Simulation summary

Task: estimate the HSE06 ΔSCF on r2SCAN geometries result for the (Sr_{La}–Hf_{La}) defect complex in hexagonal La2O3 (charge -2, on the O site with 4 La at 2.37 to 2.45 Å, atom: Sr with 7 O at 2.42 to 3.01 Å, part of the defect) (remark: such values missed their lab check, which had only other elements).
Answer: core-level Sr 3d binding-energy shift (relative to Sr on La's site at charge -1) 0.13 eV